one-shot HSE06 on r2SCAN+rVV10 orbitals and geometries predicts that a free-standing (001) film of 2 cation layers cut from monoclinic (P21/c) HfO2 (with 2 H2O taken up on each face per 26 Å² cell) (remark: not checked against measurements; sensitive to the arrangement of H; the k-mesh can miss a band edge) has a χ (bulk CBM, two-surface average) of 1.28 eV.

r2SCAN+rVV10 predicts that a T-phase (P42/nmc) ZrO2 (110) film with 6 layers of metal ions and vacuum on both sides (hkl in the 3.6 × 3.6 × 5.2 Å cell setting, NH-for-O substitution at 2 per 26 Å² on each face) (remark: not checked against measurements; it may have no barrier to the lower form; sensitive to the arrangement of H; only metastable; the k-mesh can miss a band edge) has a χ (bulk CBM, two-surface average) of 1.61 eV.

one-shot HSE06 on r2SCAN+rVV10 orbitals and geometries predicts that an isolated slab of 6 cation layers cut parallel to the (100) plane of β-Ga2O3 (space group C2/m) (indexed on a 12.2 × 3.0 × 5.8 Å cell, 2×1 cell, with 1 × (3 O replaced by 2 N) on each face per 35 Å² cell) (remark: not checked against measurements; the k-mesh can miss a band edge) has a χ (bulk CBM, two-surface average) of 4.81 eV.

r2SCAN+rVV10 gives an unsupported 8-cation-layer slab model of the (01-12) surface of α-Al2O3 (corundum, R-3c) (hkl in the 4.8 × 4.8 × 13.0 Å cell setting, 1 NH3/24 Å² adsorbed on each face) (remark: not checked against measurements; the lowest empty level may be a vacuum state; sensitive to the arrangement of H; the k-mesh can miss a band edge) an average electron affinity (EA) of the top and bottom surfaces of 0.55 eV and a calculated band-gap energy (counting any surface states) of 3.72 eV.

one-shot HSE06 on r2SCAN+rVV10 orbitals and geometries predicts that an m-Hf0.5Zr0.5O2 (111) slab in vacuum (P21/c, 6 cation layers) (alternating Hf/Zr atomic layers, clean surfaces) (remark: not checked against measurements; the k-mesh can miss a band edge) has a χ (bulk CBM, two-surface average) of 2.58 eV.

one-shot HSE06 on r2SCAN+rVV10 orbitals and geometries predicts that a substrate-free ultrathin film of anatase-type TiO2 (parent space group I41/amd, (100) orientation, 8 cation layers) (pristine surfaces, ε_biaxial = +2%) (remark: not checked against measurements; one-shot gaps come out too wide in this compound; the k-mesh can miss a band edge) has a χ (bulk CBM, two-surface average) of 4.02 eV.

r2SCAN+rVV10 predicts that a free-standing (100) film of 4 cation layers cut from rock salt (Fm-3m) GaN (bare) (remark: not checked against measurements; the k-mesh can miss a band edge) has a χ (bulk CBM, two-surface average) of 3.67 eV.

r2SCAN+rVV10 predicts that a free-standing (100) film of 3 cation layers cut from body-centred tetragonal (P42/mnm) ZnO (indexed on a 5.5 × 5.5 × 3.3 Å cell, bare) (remark: not checked against measurements; the k-mesh can miss a band edge) has a χ (bulk CBM, two-surface average) of 4.83 eV.

one-shot HSE06 on r2SCAN+rVV10 orbitals and geometries gives an unsupported (100) slab of rutile SnO2 (space group P42/mnm) containing 6 cation layers (2×1 cell, with 1 × (O replaced by 2 F) on each face per 30 Å² cell) (remark: not checked against measurements; a one-shot gap may be too wide; the k-mesh can miss a band edge) a χ (bulk CBM, two-surface average) of 7.10 eV.